Simulation summary

crystal, symmetry, system, functional, remark, result
4H-SiC, -, "Sc_Si-Si_C, 4H polytype, charge 0, C3v symmetry, local vibrational mode: the only one, 2-fold degenerate, in a phonon gap", DFT (r2SCAN), -, "share of the mode's kinetic energy (on the defect's Si) 0.39; share of the mode's kinetic energy (on a Si 2.17 Å from the defect's Si, the highest in share of 3 such) 0.15; share of the mode's kinetic energy (on a Si 2.17 Å from the defect's Si, the 2nd highest in share of 3 such) 0.15; share of the mode's kinetic energy (on a Si 2.17 Å from the defect's Si, the 3rd highest in share of 3 such) 0.15"
Pbca ZrO2 doped with 3.12% Ge on the cation sublattice plus 3.12% uncompensated vacancies on the O sublattice, -, "cell and ions relaxed to zero stress, single Zr31GeO62 SQS cell", DFT (PBEsol), not checked against measurements, shortest edge of the pseudocubic cell 5.013 Å; middle edge of the pseudocubic cell 5.082 Å; longest edge of the pseudocubic cell 5.249 Å
reaction Ti(N(CH3)2)2* → Ti(CH3NCH2)(N(CH3)2)* + H* on Si-terminated C49-TiSi2(021) (axes a < c < b), -, -, harmonic transition-state theory on r2SCAN+rVV10//rev-vdW-DF2, "the same calculation in rev-vdW-DF2 missed its lab check on barriers; the barrier may be too low, as DFT didn't follow the whole path", "log10 of the forward rate constant in s⁻¹ (200 °C) 3.8; log10 of the forward rate constant in s⁻¹ (300 °C) 5.2; log10 of the forward rate constant in s⁻¹ (400 °C) 6.2; log10 of the backward rate constant in s⁻¹ (300 °C, per site at unit coverages) 3.8"
o-HfO2, Pca2_1, "Mn_i diffusion, path: the lowest for long-range travel along one line, charge 0", DFT (r2SCAN), a change of spin could lower the barrier; a rival form or path lies close; the supercell may bias an open shell's anisotropy; not checked against measurements, slope of the migration barrier with tensile biaxial strain in the (001) plane -147 meV/%; slope of the migration barrier with tensile strain under uniaxial stress along [100] -49 meV/%